Simulation summary

| Crystal | Space group | System | Theory | Remark | Result |
|---|---|---|---|---|---|
| BaIr2B2 | I4/mmm | (101) surface, ending in B over Ir | r2SCAN | - | outward relaxation of surface B atoms relative to the slab center 0.02 Å |
| Cl6LiNb | R-3, No. 148 | dysprosium replacing lithium (DyLi), at the allowed chemical potentials that minimize its formation energy | r2SCAN+rVV10 with HSE06 band edges | further charges may be stable; The perfect crystal gains by a distortion that a defect or a carrier set off in another calculation, so it is probably unstable at 0 K, and these numbers are for the undistorted form | defect formation energy ΔHD,q (q = +2, EF = EV) -4.66 eV; defect formation energy ΔHD,q (q = +1, EF = EV) -2.20 eV |
| O7P2V (001) surface | P21, No. 4 | terminated by O (out of PO2) over PO (out of PO2) and O, from the bulk band edges | r2SCAN+U | - | ionisation energy 9.0 eV |
| zircon-type HfO4Si | - | boron–silicon complex (BSi–SiHf) | HSE06 | - | total magnetization for charge state q = 0 1 Bohr magnetons; total magnetization for charge state q = -1 0 Bohr magnetons; total magnetization for charge state q = -2 1 Bohr magnetons; total magnetization for charge state q = -3 0 Bohr magnetons |
| α-Mg2O7V2 (001) surface | - | terminated by O (out of MgVO) over half a plane of O, MgV (out of MgVO) and O, from the bulk band edges | r2SCAN | - | ionisation energy 8.5 eV |
| Sc0.125Bi0.875VO4 | I41/amd | random alloy | r2SCAN | - | volume per atom 14 Å3/atom |
| Mg2AsN3 | Cmc21 | N on As's site, in equilibrium with the phases into which the crystal would decompose | r2SCAN with HSE06 band edges | - | defect formation energy ΔHD,q (q = -3, EF = EV) 16.29 eV; defect formation energy ΔHD,q (q = -4, EF = EV) 21.04 eV |
| GaAl3N4 | Pmn21 | Ga on Al's site, site 4b at 0.25 0.33 0.5, in the growth that favours it most | r2SCAN with HSE06 band edges | - | defect formation energy with EF halfway between the VBM and CBM 0.10 eV |
| 4H-CSi | - | diffusion of carbon-site boron via carbon vacancies, -1 charge state | RPA+ on r2SCAN's orbitals | this method missed its lab check | (0 0 1) in-plane migration barrier 4.16 eV |
| KCuZrS3 | Cmcm | Ho on Cu's site, in the growth that favours it most | r2SCAN with HSE06 band edges | further charges may be stable | defect formation energy ΔHD,q (q = +2, EF = EV) 0.64 eV |
| Ag2GaBSe4 | I-4 | Ag vacancy, site 2c at 0 0.5 0.25 | DD-RSH-CAM | - | (0/1-) defect level above the top of the valence band 0.06 eV; (0/1-) defect level below the bottom of the conduction band 2.23 eV |
| rhombohedral AlLaO3 | - | magnesium–vacancy complex (MgAl–VLa) | PBE0 | - | pairing energy for Mg_Al^{1-} + V_La^{2-} → (Mg_Al–V_La)^{3-} (positive = bound) -0.04 eV; pairing energy for Mg_Al^{1-} + V_La^{3-} → (Mg_Al–V_La)^{4-} (positive = bound) -0.36 eV |
| FeSc6Te2 | P-62m, No. 189 | neutral scandium monovacancy (VSc), Wyckoff position 3f at (0.39, 0, 0), in the Sc-rich limit | r2SCAN | - | E_f 1.3 eV |
| In4As3P | P-43m | (100) surface, ending in half a plane of As over 2 In | r2SCAN+rVV10 | - | mean tensile surface stress (τ11 + τ22)/2 1.1 N/m |
| InS3Sb | Pnma, No. 62 | sulfur-on-antimony antisite defect (SSb), at the allowed chemical potentials that minimize its formation energy | r2SCAN+rVV10 with HSE06 band edges | - | defect formation energy with EF halfway between the VBM and CBM 1.16 eV |
| NaCrF6 | Pnma | (001) surface, ending in F over 2 F and Cr | r2SCAN+U | - | outward relaxation of surface F atoms relative to the slab center -0.03 Å |
| MoS2 | P63/mmc | Sn migration by the interstitial mechanism, bulk 2H, charge +2 | HSE06 | r2SCAN's barrier changed by -0.30 eV from the smaller supercell to the larger, so it may not be converged in the cell's size | energy barrier for migration within the (0 0 1) plane 1.32 eV |
| F5OSn2 (11-1) surface | C2/m, No. 12 | terminated by F over SnO, from the bulk band edges | HSE06 | - | CBM depth below vacuum 5.8 eV |
| HfPt4Sb4Ti2 (110) surface | I-42m, No. 121 | terminated by HfPt2Sb2 over Pt, from the bulk band edges | r2SCAN | - | CBM depth below vacuum 3.8 eV |
| BaCoS2 (001) surface | P-1, No. 2 | terminated by BaCoS2 over BaCoS2, pattern: 1 of 2 that end so, from the bulk band edges | r2SCAN | - | CBM depth below vacuum 3.6 eV |
| CuNb13O33 (001) surface | C2/m, No. 12 | terminated by half a plane of NbO over O | r2SCAN | - | surface energy σ 1.2 J m⁻² |
| PTiV (100) surface | Pnma, No. 62 | terminated by Ti over Ti | r2SCAN | - | E_vac − EF 4.0 eV |
| Ag2InO4Sc | P-3m1, No. 164 | indium-on-silver antisite defect (InAg), chemical potential limit: equilibrium with host decomposition phases | r2SCAN with HSE06 band edges | further charges may be stable | defect formation energy with EF halfway between the VBM and CBM 3.00 eV |
| BN | F-43m | C on B's site next to a vacancy of B | r2SCAN | - | pairing energy for C_B^{1+} + V_B^{0} → (C_B–V_B)^{1+} (positive = bound) 0.20 eV; pairing energy for C_B^{1+} + V_B^{1-} → (C_B–V_B)^{0} (positive = bound) 1.26 eV; pairing energy for C_B^{1+} + V_B^{2-} → (C_B–V_B)^{1-} (positive = bound) 1.85 eV |
| AmIS | R-3m, No. 166 | - | r2SCAN+rVV10 | - | monolayer electron affinity 5.52 eV; net moment μ_net of the free-standing layer 6 μB per formula unit; layer height h from lowest to highest nucleus 7.51 Å; strain ε of the layer when freed from the bulk 0.0 %; bulk interlayer spacing 10.76 Å; shortest distance between atoms in adjacent layers 4.20 Å |
| S8SnV4 (210) surface | F-43m, No. 216 | terminated by S over S (out of 3 S), V, 2 S (out of 3 S), V and Sn, from the bulk band edges | HSE06 | - | CBM depth below vacuum 4.8 eV |
| 2H-AgAlO2 | - | oxygen monovacancy (VO), chemical potential limit: equilibrium with host decomposition phases | r2SCAN with HSE06 band edges | further charges may be stable | defect formation energy ΔHD,q (q = +2, EF = EV) 1.26 eV; defect formation energy ΔHD,q (q = +1, EF = EV) 2.48 eV; defect formation energy ΔHD,q (q = 0, EF = EV) 4.16 eV |
| LaIr3Ge2 | P6/mmm | (10-10) surface, ending in half a plane of LaIr over Ge | r2SCAN | - | outward relaxation of surface La atoms relative to the slab center -0.37 Å; outward relaxation of surface Ir atoms relative to the slab center -0.30 Å |
| Ag2GeHgS4 | Pc, No. 7 | germanium monovacancy (VGe) | HSE06 | further charges may be stable | (2+/0) defect level above the top of the valence band 1.04 eV; (2+/0) defect level below the bottom of the conduction band 0.49 eV; (0/2-) defect level above the top of the valence band 1.12 eV; (0/2-) defect level below the bottom of the conduction band 0.41 eV |
| SrYCuSe2S | Cmcm | (011) surface, ending in Cu over Se, from the bulk band edges | r2SCAN | - | CBM depth below vacuum 4.1 eV |
| alpha-Al2O3 | R-3c, No. 167 | yttrium–vacancy complex (YAl–VAl) | HSE06 | Y_Al–v_Al can rearrange into a lower defect; v_Al can rearrange into a lower defect | pairing energy for Y_Al^{0} + V_Al^{0} → (Y_Al–V_Al)^{0} (positive = bound) 0.94 eV; pairing energy for Y_Al^{0} + V_Al^{1-} → (Y_Al–V_Al)^{1-} (positive = bound) 1.10 eV; pairing energy for Y_Al^{0} + V_Al^{3-} → (Y_Al–V_Al)^{3-} (positive = bound) 0.70 eV |
| EuLiSb (101) surface | Pnma, No. 62 | terminated by Sb over 2 Eu | r2SCAN+rVV10 | - | mean tensile surface stress (τ11 + τ22)/2 0.3 N/m |